[HSE06] hexagonal La2O3 (space group P-3m1), Al on La's site next to N on O's site, charge +2, spin 1/2, on the O site with 4 La at a mean 2.39 Å, about C1 symmetry, nucleus: La with 7 O at 2.33 to 2.82 Å and 1 N at 2.88 Å, 2.88 Å from the atom with the most spin (remark: the isotropic part lacks core polarization): principal ¹³⁹La hyperfine value (smallest in size) = -8.62 MHz, principal ¹³⁹La hyperfine value (middle in size) = -19.2 MHz, principal ¹³⁹La hyperfine value (largest in size) = -23.6 MHz
[HSE06] monoclinic zirconium dioxide, Hf-La pair (Hf_{Zr}–La_{Zr}), charge 0, spin 1/2, about C1 symmetry, nucleus: La with 7 O at 2.25 to 2.45 Å, part of the defect, 2.38 Å from the atom with the most spin (remark: a lower, rearranged state exists; the isotropic part lacks core polarization): principal ¹³⁹La hyperfine value (smallest in size) = 79.7 MHz, principal ¹³⁹La hyperfine value (middle in size) = 80.3 MHz, principal ¹³⁹La hyperfine value (largest in size) = 189 MHz